Computed values

magnesium diiodide, Cu at the Mg position (Cu$_\text{Mg}$) in a sheet, 1/12 substitution by PBEsol -> net spin magnetisation per cell 1 μB, maximum site-projected spin moment 0.348 μB